r²SCAN ΔSCF on r²SCAN+rVV10 geometries predicts that an N atom (bonded to 2 C and Hf, and to Si of the surface) of intact adsorbed Hf(NEt2)4 on am-SiO2 with a surface F concentration of 4.1 at./nm² (coverage 0.69 per nm²) (remark: not checked against measurements; one small patch, and a learned potential made the glass; the surface is metastable, as it has a lower form) has a N 1s binding energy shift with respect to N bonded to 2 C and Hf in gas-phase tetrakis(diethylamido)hafnium of 2.18 eV, an initial-state part of the N 1s shift (relative to N bonded to 2 C and Hf in gaseous Hf(NEt2)4) of 2.68 eV and a final-state (screening) part of the N 1s shift (relative to N bonded to 2 C and Hf in gaseous Hf(NEt2)4) of -0.50 eV.